DFT results

compound & symmetry & case & theory & result & expt. \\
\hline
O out-diffusion at the Ru(10-10) surface & - & from the preferred subsurface site in the top 2.15 Å to the preferred adsorption site, at 1.4 O atoms per nm² & r2SCAN+rVV10 + harmonic transition-state theory on rescaled rev-vdW-DF2 geometries and vibrations & log₁₀(k/s⁻¹) at 200 °C 11.8; log₁₀(k/s⁻¹) at 300 °C 12.0; log₁₀(k/s⁻¹) at 400 °C 12.2 & - \\
cubic MgNi2Sn & Fm-3m & - & DFT (PBEsol) & a-axis lattice constant 6.0919 Å & a = 6.097 Å (D0_3) \\